Calculated properties

Compound & Space group & Method & Remark & Magnetization M [μ_B/atom] \\
\hline
BaMn$_{2}$P$_{2}$ & I4/mmm, No. 139 & DFT-PBEsol & - & 0.54 \\
UB4 & P4/mbm & LAK & in its own antiferromagnetic order & 0.00 \\